Simulation summary

- amorphous HfO2 with 6.7 OH per nm², reaction O-H* + HfCl4 → O-HfCl3* + HCl at a full inhibitor layer of pivalic acid (bound by tBuCOOH + OH* → C5H9O2* + H2O; 3.3 per nm²), 1.19 nm² cell: optB88-vdW//r2SCAN+rVV10 (remark: not checked against measurements; one patch of a glass that a learned potential made; the inhibitors move aside, over an unknown barrier) ΔE, separated reactants → adsorbed products -0.91 eV, overall reaction energy, separated reactants to separated products -0.21 eV
- amorphous SiO2 with 4.1 OH per nm², H2 adsorbed on a full inhibitor layer of butyl(dimethylamino)dimethylsilane (bound by SiMe2(nBu)(NMe2) + H* → SiC6H15* + C2H7N; 2.1 per nm²), 1.45 nm² cell: optB88-vdW//r2SCAN+rVV10 (remark: r2SCAN+rVV10 missed its lab check on layers' densities and losses; one patch of a glass that a learned potential made; the slab has a lower form) E_ads of the molecule (negative = bound) -0.07 eV
- bare Cu(111), reaction [C2H3O2]* + HfCp(OMe)3 → OMe* + [C2H3O2]Hf(C5H5)(OMe)2* (HfCp(OMe)3 = (cyclopentadienyl)trimethoxohafnium) at a full inhibitor layer of acetic acid (bound by AcOH → C2H3O2* + ½ H2; 6.7 per nm²), 1.48 nm² cell, gas at 10 Pa: transition-state theory on r2SCAN+rVV10 (remark: not checked against measurements; a higher saddle may lie on the way; a surface atom is drawn up, over an unknown barrier; from a constrained structure, not a true saddle; with estimated vibrations) log10 of the frequency factor for reaction of the adsorbed molecule in s⁻¹ at 250 °C 10.5, log10 k_fwd (k_fwd in s⁻¹, adsorbed reactant) at 250 °C -12.2
- bare TiN(100), reaction C8H10N* + H2 → PhNMe2 + H* at a full inhibitor layer of N,N-dimethylaniline (bound by PhNMe2 → C8H10N* + ½ H2; 2.2 per nm²), 1.78 nm² cell: r2SCAN+rVV10 atoms-in-molecules (AIM) charge of the reacting N atom at the transition state -1.07 e, atoms-in-molecules (AIM) charge of the reacting C atom at the transition state -0.32 e